First-principles data

Nb2SnS3Se3 in P3m1 | LDA | density of states within about 0.2 eV of the Fermi level 0.497 states/eV per atom
Fe2MnNi in I4/mmm, No. 139, biaxially strained by +2% in the (001) plane | PBEsol+SOC (remark: doubtful) | density of states within about 0.2 eV of the Fermi level 1.046 states/eV per atom | largest spin moment on one atom 2.306 μB | largest orbital moment on one atom, in size 0.051 μB
CNP2V4 in P-3m1, No. 164 | vdW-DF3-opt2 | volume 10.9 Å³ per atom
CdP2Si in I-42d, No. 122 | PBEsol | volume 20.9 Å³ per atom